Calculated properties

When the band of the antisymmetric Si-O stretch of O bonded to two Si (one mode per cell) at the reacting site before the step O-SiMe3* + InMe3 → O-InMe2* + SiMe4 (earlier: SiMe3(NMe2) binds at O-H and loses NMe2 as HNMe2) on Q³ α-cristobalite SiO2(101) surface (4.9 SiOH nm⁻²) (1.6 nm² cell) is calculated with r2SCAN+rVV10 (remark: not checked against measurements), the integrated IR absorption intensity per cell, polarised along the surface normal is 320 km/mol.

We ran DFT-HSE06 on a Ge vacancy near the interface of GeO2 on Ge(001) (0.9 Å into the Ge from interface 1, at a site bonded to 2 Ge + 2 O) (remark: one site in one model; one charge is only metastable; the defect moves or rebonds away from this site; includes a wider rearrangement of the stack; not converged with the cell's size; this method missed its lab check; includes rebonding) and found that its ΔQ between the relaxed geometries of charge states -2 and -4 is 24.6 amu^½ Å.

When the solute element Co at the (111)-oriented free surface of elemental rhodium (Rh) in Fm-3m (unreconstructed, with the B step (close-packed, with a triangular microfacet), on the vicinal (332) surface with terraces 12.3 Å wide, one Co per 8.0 Å of step, with Co in place of a top-layer Rh atom at the step's foot) is calculated with DFT-PBEsol, the Co site moment, m(Co) is 1.7 μ_B.

We ran rev-vdW-DF2 on H loss from SiH2Cl2* to give SiHCl2* and H* on the Si-terminated (110) facet of Mo3Si already carrying 17.0 O adatoms per nm² (1.35 nm² cell) (remark: the layer has a lower arrangement that the search missed; the barrier may be too high, as the path starts above the reactants' lowest state; the surface itself rearranges; counts from the reactant's rearranged layer; the top may be too high, as its layer is in a higher form than the reactant's; the search may have missed a lower arrangement of the layer; may include a further rebuilding of the surface) and found that its TS Si···H distance (bond cleavage) is 1.83 Å, its ν_imag of the transition state (magnitude, slab frozen) is 335 1/cm, its net Bader charge on the adsorbate in the activated complex is -0.14 e and its zero-point energy correction to the forward activation energy is -0.05 eV.

We ran HSE06-D3(BJ)//r2SCAN+rVV10 on the reaction O-H* + (O)2Zr(NMe2)2* → (O)3Zr(NMe2)* + HNMe2 (later ligand exchange; following O-H* + Zr(NMe2)4 → O-Zr(NMe2)3* + HNMe2 and then O-H* + O-Zr(NMe2)3* → (O)2Zr(NMe2)2* + HNMe2; the grafted Zr is bonded to two O and one OH of the surface) on hydroxylated α-Al2O3 (0001) with a bridging OH density of 15.3 nm⁻² (1.37 nm² cell) and found that its calculated E_LUMO − E_HOMO of the thin slab before the step (surface states counted) is 4.03 eV, its highest occupied level of the slab relative to the vacuum level before the reaction is -4.96 eV, its lowest unoccupied energy level of the starting slab with respect to vacuum is -0.93 eV, its calculated band gap of the thin slab at the transition state (surface states included) is 4.36 eV, its calculated thin-slab E_g including surface states after reaction and desorption of any gaseous byproduct is 4.44 eV and its highest occupied level of the slab relative to the vacuum level after the reaction and removal of any gaseous product is -5.31 eV.

We ran DFT-HSE06 on a Mo dopant on a Si site (MoSi) in 3C-carborundum in F-43m (net spin 0 μB at charge +2 and 1 μB at charge +1) and found that its (2+/+) CTL above the VBM is 0.63 eV and its (2+/+) CTL below the CBM is 1.60 eV.

We ran rev-vdW-DF2 on Ti(CH3)Cl3 on γ-TiAl(110), Al-terminated, precovered with Ti (19.0 nm⁻²) (1.37 nm² cell) (remark: the surface itself rearranges; the layer rearranges into a lower form than its reference; an adsorbed state may be short-lived; it may split as it lands) and found that its change in surface work function after adsorption is 0.12 eV and its maximum harmonic vibrational wavenumber of the adsorbate is 2857 1/cm.

When the reaction CH3N(CH2)CH2CH(CH3)O* → CH3NCH2CH(CH3)O* + CH2* on Al/Cu-terminated θ-CuAl2(101) is calculated with harmonic transition-state theory on optB88-vdW//rev-vdW-DF2 (remark: the same calculation in rev-vdW-DF2 missed its lab check on barriers), the log10(k_rev/s⁻¹) at 300 °C, per site at unit coverages is 0.1.

When a substitutional In atom adjacent to a substitutional Ge atom (InSi–GeSi) in elemental silicon (Si) (net spin 1 μB at charge 0 and 0 μB at charge -1) is calculated with DD-r2SCAN, the mass-weighted atomic displacement between the relaxed 0 and -1 charge states is 1.17 amu^½ Å and the largest shift in atomic position between the relaxed 0 and -1 charge states is 0.07 Å.

When SiH2Cl2 adsorbed on Si-terminated CoSi2(111) precovered with 1.3 iPr-amd per nm² (1.49 nm² cell, iPr-amd: N,N'-diisopropylacetamidinate) is calculated with optB88-vdW//rev-vdW-DF2 (remark: the same calculation in rev-vdW-DF2 missed its lab check on clean surfaces), the adsorption energy ΔE_ads (exothermic negative) is -0.51 eV.

When interstitial H (charge +1; 0.3 Å into the Si from the interface; nearest its centre are H at 0.0 Å, Si at 1.7 Å and Si at 1.7 Å) in a stack of SiO2 on Si(001) (model 2) is calculated with PBEsol on HSE06 geometries (remark: atoms' shifts narrowly missed their lab check; one small model of the interface), the defect-induced initial-state O 1s core-level shift for one atom 3.8 Å from the defect center is 0.41 eV.

When the gas-phase dissociative ionization e⁻ + GeCl3(SMe) → GeCl3 + SMe⁺ (rearranged) + 2 e⁻ is calculated with r2SCAN-D4//ωB97X-D3(BJ) (remark: not checked against measurements), the thermochemical reaction threshold ΔE(0 K) is 10.86 eV.

We ran ωB97X-D3(BJ) on the gas-phase oxidative addition RhCp(CO) + GeH4 → RhH(GeH3)Cp(CO) and found that its Hirshfeld atomic charge q(Rh) in the product is 0.24 e.

When an In atom (bonded to 5 O; 2.77 Å from the defect) at interstitial H (charge +1; as a hydroxyl; nearest metals In at 2.6 Å, In at 2.8 Å, In at 2.9 Å, In at 2.9 Å and In at 3.1 Å) in non-crystalline In-Zn oxide of metal composition In:Zn = 5:1 is calculated with DFT-r2SCAN (remark: such values missed their lab check, which had only other elements; a learned potential made the glass), the ¹¹⁵In NQCC (C_Q) is 316 MHz and the EFG asymmetry parameter η is 0.74.

We ran G0W0@ωB97X-D3(BJ)//ωB97X-D3(BJ) on gaseous CoCp(NH3) (name: ammine(cyclopentadienyl)cobalt) (remark: not checked against measurements) and found that its electron binding energy of occupied level 1, numbered downward from the highest with degenerate levels taken together is 5.8 eV, its electron binding energy of occupied level 2, numbered downward from the highest with degenerate levels taken together is 6.3 eV, its electron binding energy of occupied level 3, numbered downward from the highest with degenerate levels taken together is 6.5 eV, its electron binding energy of occupied level 4, numbered downward from the highest with degenerate levels taken together is 7.3 eV, its electron binding energy of occupied level 5, numbered downward from the highest with degenerate levels taken together is 7.5 eV and its electron binding energy of occupied level 6, numbered downward from the highest with degenerate levels taken together is 7.9 eV.

We ran r2SCAN+rVV10 on WCl5 adsorbate on a clean GaAs(110) substrate (coverage 0.74 per nm², intact) and found that its net charge of the adsorbed species by Bader partitioning is -0.44 e, its VL shift upon adsorption is 0.40 eV and its modulus of the adsorbate's Hirshfeld-projected spin magnetic moment is 1.03 μ_B.

We ran DFT-HSE06 on a vanadium dopant on an Al site in aluminium nitride (AlN) (charge -1, spin 3/2, about C1 symmetry, nucleus: V with 4 N at 2.06 to 2.11 Å, part of the defect and with the most spin) and found that its net spin within the atom's Voronoi cell is 2.565 electrons, its N_s↑ − N_s↓ in the atom's PAW sphere is 0.018 electrons, its p contribution to the site's PAW-sphere spin magnetisation is 0.035 electrons and its d-orbital spin population in the atom's PAW sphere is 2.387 electrons.

We ran B3LYP-D4/C-PCM on the second intermediate in the aqueous cleavage of the Si-C bond of SiF3-CH2OH (a cluster model of a low-k film, as made or after a plasma) by HF2⁻ (3 further explicit waters, etchant at 1 mol/L, associative path; at this point: adduct) and found that its internuclear distance of the scissile Si–C bond to the leaving group is 1.943 Å.

We ran rev-vdW-DF2 on the reaction SiH2I2* → SiH2I* + I* on Si-terminated MnP-type RhSi(011) (axes b < a < c) precovered with 4.4 CH2CHCH2 per nm² (1.58 nm² cell) (remark: not checked against measurements; the layer rearranges into a higher form than its reference, and a lower one may exist) and found that its ΔE of reaction with adsorbates at infinite separation is -0.38 eV.

When hexafluoroacetylacetone (enol) adsorbed on amorphous HfO2 with 6.7 F per nm² (coverage 0.84 per nm², intact) is calculated with r2SCAN+rVV10 (remark: one small patch, and a learned potential made the glass; the surface is metastable, as it has a lower form; a bond of the surface opens), the net charge of the adsorbed species by Bader partitioning is -0.21 e and the VL shift upon adsorption is 0.22 eV.

We ran HSE06-D3(BJ)//r2SCAN+rVV10 on the reaction Zr* + CH3CN(g) → Zr(CH3CN)* at a top Zr atom (originally bonded to 6 F; already out on the surface, 6.4 Å from its lattice site) on fluorinated (-111) surface of monoclinic ZrO2 with 18.0 F atoms per nm² (in a rebuilt form of the surface, 1.33 nm² cell) (remark: not checked against measurements; includes a rearrangement of the surface; the surface has many rebuilt forms, and lower ones may exist; the surface is metastable, as it has a lower form) and found that its energy of reaction for ligand uptake is -1.42 eV.

When a P dopant on a N site adjacent to a Fe dopant on a Ga site (PN–FeGa) in gallium mononitride (GaN) (charge -1, spin 2, about Cs symmetry, nucleus: Ga with 4 N at 1.90 to 1.96 Å, 3.22 Å from the atom with the most spin, mean of 2 alike) is calculated with DD-PBE0 on HSE06 geometries (remark: the isotropic part lacks core polarization), the ⁶⁹Ga isotropic hyperfine coupling is 11.3 MHz and the Ga-69 dipolar hyperfine constant A_dip (A∥ = A_iso + 2A_dip) is 0.76 MHz.

We ran G0W0@ωB97X-D3(BJ)//ωB97X-D3(BJ) on gaseous YCl2(OiPr) (name: dichloro(isopropoxo)yttrium) (remark: not checked against measurements) and found that its electron binding energy of occupied level 13, numbered downward from the highest with degenerate levels taken together is 22.8 eV, its electron binding energy of occupied level 14, numbered downward from the highest with degenerate levels taken together is 23.5 eV, its electron binding energy of occupied level 15, numbered downward from the highest with degenerate levels taken together is 23.9 eV, its electron binding energy of occupied level 16, numbered downward from the highest with degenerate levels taken together is 24.3 eV, its electron binding energy of occupied level 17, numbered downward from the highest with degenerate levels taken together is 29.8 eV and its electron binding energy of occupied level 18, numbered downward from the highest with degenerate levels taken together is 33.5 eV.

We ran r2SCAN+rVV10 on rescaled r2SCAN geometries on C in an interstitial position (C_i) in wolfram (W) in Pm-3n (under 1 bar each of CH4 and H2, if no compound forms) (remark: the same calculation in r2SCAN missed its lab check on heats of solution) and found that its log₁₀ solubility of C (C/host atomic ratio) at 100 °C is -31.6, its log₁₀ solubility of C (C/host atomic ratio) at 400 °C is -14.9 and its log₁₀ solubility of C (C/host atomic ratio) at 800 °C is -7.0.